Calculations on NbTi2Te6 in C2/m, monoclinic with r2SCAN+rVV10 (remark: doubtful: it includes the strain energy of another functional's geometry) yield a ΔH_f of -0.70 eV per atom.

With HSE06, we obtain for L21 NbCo2Al (remark: doubtful: it includes the strain energy of another functional's geometry) a ΔH_f of -0.56 eV per atom.

With PET-OMat-S (machine-learned potential), we obtain for UHg2 in P6/mmm, hexagonal a ΔH_f of 0.11 eV per atom. In experiments on UHg2 (P6/mmm), the formation enthalpy is -3.9 kcal/mol.

With PBEsol, we obtain for ZnSb2SeSCl2 in Cm, monoclinic a ΔH_f of -0.51 eV per atom.

Calculations on Nb3FeCu in Fmmm, orthorhombic with r²SCAN yield a ΔH_f of 0.24 eV per atom.

With HSE06, we obtain for RhPdP in P4/nmm, tetragonal a ΔH_f of -0.86 eV per atom.

Calculations on CuZnScO3 in P3m1, trigonal with optB88-vdW (remark: doubtful: it includes the strain energy of another functional's geometry) yield a ΔH_f of -2.15 eV per atom.

With PBEsol, we obtain for HfSi5N8 in F-43m, cubic a ΔH_f of -1.12 eV per atom.